DFT results

Crystal	Space group	System	Functional	Remark	Net spin moment of the cell [μB]	Largest spin moment on one atom [μB]
thortveitite-type Sc₂Ge₂O₇	C2/m	Cr_Ge center, 1 in 6	PBEsol	-	2	1.553
InGaZnO₄	R3m	W_Ga center, 1 in 4	GAM	doubtful: the moment doesn't fit the electron count, so bands are partly filled on this k-mesh	2.08	1.541
BaPbHf2O6	Amm2	In substituting for Hf, 1 in 6	PBEsol	doubtful: the moment doesn't fit the electron count, so bands are partly filled on this k-mesh	0.808	0.068
Be₄CoAl	F4̄3m	Ni_Co center, 1 in 8	LDA	doubtful	0.001	0.000